DFT results

With DFT-r2SCAN, we obtain for interstitial O in amorphous In-Ga-Zn-O with an In:Ga:Zn atomic ratio of 1:1:2 (charge -1, with O bonded to Zn at 1.97 Å, Zn at 1.97 Å, Zn at 2.08 Å, Zn at 2.42 Å) (remark: a learned potential made the glass) a Bader charge of that O of -1.15 e.

With DFT-r2SCAN, we obtain for O_i defect in amorphous Ga-Zn oxide, cation ratio Ga:Zn = 5:1 (charge -1, with O bonded to Ga at 1.89 Å, Ga at 2.30 Å) (remark: a learned potential made the glass; a lower form of another sort isn't counted) a Bader charge of that O of -0.90 e.

With DFT-r2SCAN, we obtain for O_i defect in amorphous In-Ga oxide, cation ratio In:Ga = 1:5 (charge -1, with O bonded to Ga at 2.06 Å, Ga at 2.06 Å, Ga at 2.20 Å) (remark: a learned potential made the glass) a Bader charge of that O of -0.90 e.

Calculations on interstitial O in amorphous In-Ga-Zn-O with an In:Ga:Zn atomic ratio of 5:1:3 (charge -1, with O bonded to Ga at 2.01 Å, Zn at 2.02 Å, In at 2.12 Å, In at 2.14 Å) with DFT-r2SCAN (remark: a learned potential made the glass) yield a Bader charge of that O of -1.28 e.

With DFT-r2SCAN, we obtain for interstitial O in amorphous In-Ga-Zn oxide (In:Ga:Zn = 3:2:1) (charge -1, with O bonded to Ga at 1.90 Å, In at 2.15 Å, In at 2.29 Å) (remark: a learned potential made the glass; a lower form of another sort isn't counted) a Bader charge of that O of -0.98 e.

Calculations on interstitial O in amorphous InGaZnO4 of low density (5.24 g/cm³) (charge -1, with O bonded to Ga at 1.94 Å, Zn at 2.00 Å, In at 2.29 Å) with DFT-r2SCAN (remark: a learned potential made the glass; a lower form of another sort isn't counted) yield a Bader charge of that O of -1.00 e.

Calculations on interstitial O in amorphous In-Zn oxide (In:Zn = 1:5) (charge -1, with O bonded to Zn at 2.09 Å, Zn at 2.17 Å, In at 2.21 Å, In at 2.21 Å) with DFT-r2SCAN (remark: a learned potential made the glass) yield a Bader charge of that O of -1.07 e.

With DFT-r2SCAN, we obtain for interstitial O in amorphous In-Ga-Zn-O with an In:Ga:Zn atomic ratio of 2:3:1 (charge -1, with O bonded to Ga at 1.91 Å, Ga at 1.99 Å, In at 2.29 Å) (remark: a learned potential made the glass) a Bader charge of that O of -1.11 e.

With DFT-r2SCAN, we obtain for interstitial O in amorphous In-Ga-Zn-O with an In:Ga:Zn atomic ratio of 1:4:1 (charge -1, with O bonded to Ga at 1.83 Å, Ga at 1.90 Å, Zn at 2.18 Å) (remark: a learned potential made the glass) a Bader charge of that O of -1.33 e.

With DFT-r2SCAN, we obtain for O_i defect in amorphous In-Ga oxide, cation ratio In:Ga = 1:1 (charge -1, with O bonded to Ga at 2.03 Å, Ga at 2.06 Å, In at 2.12 Å) (remark: a learned potential made the glass) a Bader charge of that O of -0.97 e.

Calculations on O_i defect in amorphous In-Zn oxide, cation ratio In:Zn = 1:1 (charge -1, with O bonded to Zn at 2.03 Å, In at 2.24 Å, Zn at 2.31 Å, In at 2.41 Å) with DFT-r2SCAN (remark: a learned potential made the glass) yield a Bader charge of that O of -0.93 e.

With DFT-r2SCAN, we obtain for O_i in a-Ga₂O₃ (charge -1, with O bonded to Ga at 1.80 Å, Ga at 1.86 Å, Ga at 2.11 Å) (remark: a learned potential made the glass; a lower form of another sort isn't counted) a Bader charge of that O of -1.31 e.

Calculations on O_i defect in amorphous Ga-Zn oxide, cation ratio Ga:Zn = 1:5 (charge -1, with O bonded to Ga at 1.80 Å, Zn at 1.91 Å, Zn at 2.06 Å) with DFT-r2SCAN (remark: a learned potential made the glass) yield a Bader charge of that O of -1.30 e.

Calculations on interstitial O in amorphous In-Ga-Zn-O with an In:Ga:Zn atomic ratio of 2:1:1 (charge -1, with O bonded to Ga at 1.87 Å, Zn at 2.00 Å, Zn at 2.04 Å, In at 2.18 Å) with DFT-r2SCAN (remark: a learned potential made the glass) yield a Bader charge of that O of -1.29 e.

With DFT-r2SCAN, we obtain for interstitial O in amorphous In-Ga-Zn oxide (In:Ga:Zn = 1:3:6) (charge -1, with O bonded to Ga at 1.95 Å, Zn at 2.08 Å, In at 2.22 Å) (remark: a learned potential made the glass) a Bader charge of that O of -0.97 e.

Calculations on interstitial O in amorphous In-Ga-Zn-O with an In:Ga:Zn atomic ratio of 2:1:2 (charge -1, with O bonded to Zn at 1.94 Å, Zn at 1.96 Å, In at 2.48 Å) with DFT-r2SCAN (remark: a learned potential made the glass; a lower form of another sort isn't counted) yield a Bader charge of that O of -0.96 e.

With DFT-r2SCAN, we obtain for O_i defect in amorphous In-Ga oxide, cation ratio In:Ga = 2:1 (charge -1, with O bonded to Ga at 2.00 Å, In at 2.12 Å, In at 2.15 Å) (remark: a learned potential made the glass) a Bader charge of that O of -1.06 e.

With DFT-r2SCAN, we obtain for O_i defect in amorphous In-Zn oxide, cation ratio In:Zn = 5:1 (charge -1, with O bonded to In at 2.15 Å, In at 2.17 Å, In at 2.19 Å, In at 2.35 Å) (remark: a learned potential made the glass; a lower form of another sort isn't counted) a Bader charge of that O of -1.18 e.

Calculations on O_i defect in amorphous In-Zn oxide, cation ratio In:Zn = 2:1 (charge -1, with O bonded to In at 2.12 Å, In at 2.22 Å, In at 2.33 Å) with DFT-r2SCAN (remark: a learned potential made the glass) yield a Bader charge of that O of -1.07 e.

Calculations on interstitial O in amorphous In-Ga-Zn oxide (In:Ga:Zn = 3:1:1) (charge -1, with O bonded to In at 2.10 Å, In at 2.22 Å, In at 2.25 Å) with DFT-r2SCAN (remark: a learned potential made the glass) yield a Bader charge of that O of -1.03 e.